Simulation summary

r2SCAN run on Ba3NiRu2Ir3Sb2As4 (space group P1) finished: computed electronic band gap = 0.0 eV
HSE06 run on NbFeNi2 (space group I4/mmm), (100) surface, 9.0 Å film finished: computed electronic band gap = 0.0 eV